Simulation summary

Formula & System & Theory & Remark & Result \\
\hline
o-phase Hf$_{0.5}$Zr$_{0.5}$O$_{2}$(100) on an amorphous SiO$_{2}$ layer & Hf atom (bonded to 6 O at 1.98 to 2.41 Å and 2 F at 2.09 to 2.35 Å; bonded to the added F; 1.4 Å into the orthorhombic Hf0.5Zr0.5O2 from the interface) at an O vacancy with added 2 F (charge +2; 0.3 Å into the orthorhombic Hf0.5Zr0.5O2 from the interface) in a stack & hybrid DFT (HSE06) & one small model of the interface; the alloy is an ordered stand-in; the defect has rebonded away from its first site & intrinsic-atomic-orbital (IAO) charge of Hf (ground state) 1.64 e \\
gas-phase dissociation La(NEtMe)2(OH) → La(NEtMe)(OH) + NEtMe & - & r²SCAN-D4//ωB97X-D3(BJ) & not checked against measurements & bond dissociation energy at 0 K 3.11 eV \\